{"formula": "clean (100) surface of TiN", "case": "reaction [C4H4N]* + Ru(tmm)(CO)3 → [C4H4N]Ru(tmm)(CO)2* + CO (Ru(tmm)(CO)3 = tricarbonyl(trimethylenemethane)ruthenium) at a full inhibitor layer of pyrrole (bound by pyrrole → C4H4N* + ½ H2; 3.9 per nm²), 1.78 nm² supercell, gas pressure 10 Pa", "xc": "transition-state theory on rev-vdW-DF2//r2SCAN+rVV10", "remark": "not checked against measurements; a higher saddle may lie on the way; from a constrained structure, not a true saddle; its electronic state is in doubt; other bonds change too; with estimated vibrations", "log₁₀ of the net reaction rate per surface site (s⁻¹) at 150 °C, side reactions ignored": -23.4, "log₁₀ of the net reaction rate per surface site (s⁻¹) at 250 °C, side reactions ignored": -19.4, "log₁₀ of the net reaction rate per surface site (s⁻¹) at 350 °C, side reactions ignored": -16.6}
{"formula": "Co(0001) (clean surface)", "case": "reaction MoCl5 → MoCl4* + Cl* at a full inhibitor layer of 3-hexyne (bound by hexyne → C6H9* + ½ H2; 3.4 per nm²), less one molecule per cell,, 1.47 nm² supercell, gas pressure 10 Pa", "xc": "transition-state theory on r2SCAN+rVV10", "remark": "not checked against measurements; no saddle was found; the product can fall back, so it assumes a further step that takes 1 s; the products lie above the transition state; with estimated vibrations", "log₁₀ of the net reaction rate per surface site (s⁻¹) at 250 °C, side reactions ignored": -2.9, "log₁₀ of the net reaction rate per surface site (s⁻¹) at 400 °C, side reactions ignored": -2.3, "log₁₀ of the net reaction rate per surface site (s⁻¹) at 550 °C, side reactions ignored": -1.9}